Simulation summary

DFT-r2SCAN predicts that an In atom (bonded to 5 O; to 6 O without the defect; 2.62 Å from the defect) at an O vacancy (charge +2; the missing O was bonded to 1 In, 1 Ga and 1 Zn; nearest metals In at 2.6 Å, Zn at 2.7 Å, Zn at 2.8 Å, Ga at 2.9 Å and In at 3.1 Å) in amorphous InGaZnO₄ generated with a cooling rate of 270 K/ps (remark: not checked against measurements; a learned potential made the glass; includes a lasting rearrangement of the glass; without the cell's charged background, about 0.2 eV higher per unit of positive charge; with the core hole its sign may differ) has an initial-state ΔBE(In 1s) vs. the In mean in the defect-free film of 0.07 eV and an In 1s binding energy shift in the initial-state approximation, relative to the same atom without the defect of 0.44 eV.
DFT-r2SCAN gives an In atom (with a share of the trapped electrons; neighbours O at 2.09, 2.11, 2.16 and 2.30 Å; nearest metal In at 2.80 Å; 2.07 Å from the defect) at an O vacancy holding one H (charge -1; as H on metal; the missing O was bonded to 2 In and 1 Zn; nearest metals In at 1.7 Å, In at 2.1 Å, Zn at 2.1 Å, In at 3.4 Å and In at 3.5 Å) in amorphous indium gallium zinc oxide with an atomic ratio of In:Ga:Zn = 4:2:3 (remark: not checked against measurements; a learned potential made the glass; metals trap two of the electrons, and in HSE06 such forms are almost never as stable as charge +1; without the cell's charged background, about 0.2 eV higher per unit of positive charge; with the core hole its sign may differ) an initial-state ΔBE(In 1s) vs. the In mean in the defect-free film of 0.12 eV and an In 1s binding energy shift in the initial-state approximation, relative to the same atom without the defect of 0.31 eV.
DFT-r2SCAN predicts that an In atom (bonded to 5 O; to 6 O without the defect; 3.95 Å from the defect) at interstitial H (charge -1; as a hydroxyl; nearest metals Ga at 2.4 Å, In at 2.5 Å, In at 2.6 Å, Zn at 2.7 Å and In at 3.0 Å) in amorphous indium gallium zinc oxide with an atomic ratio of In:Ga:Zn = 2:1:1 (remark: not checked against measurements; a learned potential made the glass; it may ionize in a larger cell; metals trap two of the electrons, and in HSE06 such forms are almost never as stable as charge +1; without the cell's charged background, about 0.2 eV higher per unit of positive charge; with the core hole its sign may differ) has an initial-state ΔBE(In 1s) vs. the In mean in the defect-free film of 0.46 eV and an In 1s binding energy shift in the initial-state approximation, relative to the same atom without the defect of 0.23 eV.
DFT-r2SCAN gives an In atom (bonded to 5 O; to 6 O without the defect; 2.19 Å from the defect) at an O vacancy (charge 0; the missing O was bonded to 4 In; nearest metals In at 1.6 Å, In at 2.0 Å, In at 2.2 Å, In at 2.6 Å and Ga at 3.7 Å) in amorphous indium gallium zinc oxide with an atomic ratio of In:Ga:Zn = 4:1:1 (remark: not checked against measurements; a learned potential made the glass; it may ionize in a larger cell; with the core hole its sign may differ) an initial-state ΔBE(In 1s) vs. the In mean in the defect-free film of 0.37 eV and an In 1s binding energy shift in the initial-state approximation, relative to the same atom without the defect of 0.53 eV.